According to r2SCAN, Fe<sub>6</sub>MnCo<sub>2</sub> intermetallic [R-3] has an energy of mixing ΔE<sub>mix</sub> (reference states: Fe<sub>2</sub>Co and Fe<sub>2</sub>Mn, both in space group P-3m1) of -46.10 meV per atom, a Poisson's ratio (Voigt–Reuss–Hill average) of 0.280, a speed of sound (longitudinal, polycrystalline) of 5.872 km/s, a transverse elastic wave velocity in the polycrystal of 3.247 km/s and an elastic Debye temperature θ<sub>D</sub> of 473.2 K.